Calculated properties

YHBr2 (P63/mmc), +2.4% biaxial strain in the (0001) plane
functional: HSE06+D3
remark: without LO-TO splitting
maximum zone-center phonon frequency (no LO-TO splitting): 1026 cm^-1